Compound  Case  Functional  Isotropic ¹⁴N hyperfine coupling a [MHz]  Axial ¹⁴N hyperfine coupling b (A∥ = a + 2b) [MHz]  Quadrupole coupling eQVzz/h of ¹⁴N [MHz]  Net spin on the atom (in its Voronoi cell) [electrons]
2H-AlN  N interstitial complexed with Y on the Al site, charge +1, spin 1, about C1 symmetry, nucleus: N with 4 Al at 1.84 to 1.91 Å, 2.89 Å from the atom with the most spin  DD-PBE0 on HSE06 geometries  2.60  0.86  0.39  0.028